{"formula": "CrRh4", "sg": "No. 87", "case": "(001) biaxial strain, ε = -2%", "xc": "r2SCAN", "calculated band gap [eV]": 0.00}
{"formula": "WMoIrCu", "sg": "No. 25", "case": "ε = +2% along [010], all other strain components zero", "xc": "vdW-DF2", "calculated band gap [eV]": 0.00}
{"formula": "Mn2Fe5Pt3", "sg": "No. 10", "xc": "optPBE-vdW", "calculated band gap [eV]": 0.00}
{"formula": "MgLaFe2Sb2", "sg": "No. 164", "xc": "PBEsol+SOC", "calculated band gap [eV]": 0.00}
{"formula": "GaBr2I", "sg": "No. 12", "xc": "r²SCAN+D3(BJ)", "calculated band gap [eV]": 3.14}
{"formula": "CaPbSn2Te4", "sg": "No. 74", "case": "Imma ordering, 62% unlike pairs", "xc": "r2SCAN", "calculated band gap [eV]": 0.41}
{"formula": "Cr3Hf2Ta3C8", "sg": "No. 10", "case": "ε = +4.5% along [001], all other strain components zero", "xc": "HSE06", "calculated band gap [eV]": 0.00}
{"formula": "Sr3Ca3Pb10", "sg": "No. 5", "xc": "HSE06", "calculated band gap [eV]": 0.00}